Calculated properties

| compound | symmetry | system | functional | remark | surface energy [J/m2] |
|---|---|---|---|---|---|
| tetragonal Hf<sub>3</sub>Mn<sub>2</sub>Pd (110) surface | P4/mmm | 9.0 Å thick film | r2SCAN meta-GGA | - | 1.7 |
| tetragonal MgMnGe (100) surface | P4/nmm | 5.7 Å thick film | r2SCAN meta-GGA | doubtful: it includes the strain energy of another functional's geometry | 1.2 |
| monoclinic Sc<sub>5</sub>MoN<sub>6</sub> (010) surface | C2/m | 4.7 Å thick film | rev-vdW-DF2 | doubtful: it includes the strain energy of another functional's geometry | 3.0 |
| trigonal CoNiCu<sub>6</sub> (11-20) surface | P3m1 | 6.2 Å thick film | HSE06 hybrid DFT | doubtful: it includes the strain energy of another functional's geometry | 1.5 |
| monoclinic HfZr<sub>5</sub>N<sub>5</sub> (100) surface | C2/m | 14.5 Å thick film | PET-OMat-S (machine-learned potential) | - | 2.6 |
| tetragonal Mg<sub>2</sub>Rh (110) surface | I4/mmm | 4.5 Å thick film | r2SCAN meta-GGA | - | 1.4 |
| rhombohedral BaMgAu<sub>2</sub> (10-10) surface | R-3m | 8.1 Å thick film | r2SCAN meta-GGA | - | 0.8 |
| rhombohedral InAl<sub>3</sub>PAs<sub>3</sub> (11-20) surface | R3m | 4.1 Å thick film | r2SCAN meta-GGA | - | 0.7 |
| orthorhombic In<sub>3</sub>Al<sub>2</sub>N<sub>2</sub>P<sub>3</sub> (100) surface | Imm2 | 7.5 Å thick film | r²SCAN+D3(BJ) | - | 1.0 |
| trigonal ordered GaP<sub>0.5</sub>Sb<sub>0.5</sub> (11-20) surface | P3m1 | 6.1 Å thick film | PET-OMat-S (machine-learned potential) | - | 0.4 |
| trigonal K<sub>2</sub>PbSnAs<sub>2</sub> (11-20) surface | P3m1 | 8.4 Å thick film | DFT (PBEsol) | - | 0.4 |
| Ti4WRu3 | P4/mmm | (110) surface, 8.6 Å film | r²SCAN+rVV10 | - | 3.1 |
| tetragonal Sc<sub>5</sub>RuPd<sub>4</sub> (110) surface | P4/mmm | 4.6 Å thick film | r²SCAN+SOC | doubtful: it includes the strain energy of another functional's geometry | 1.4 |
| rhombohedral GaAl<sub>4</sub>AsSb<sub>4</sub> (11-20) surface | R3m | 8.6 Å thick film | PBEsol+D3(BJ) | doubtful: it includes the strain energy of another functional's geometry | 0.9 |
| TiRh2 | Pnma | (001) surface, 15.6 Å film | HSE12s | doubtful: it includes the strain energy of another functional's geometry | 2.4 |
| monoclinic MgCu<sub>5</sub> (100) surface | C2/m | 15.5 Å thick film | PET-OMAD-S (machine-learned potential) | - | 1.9 |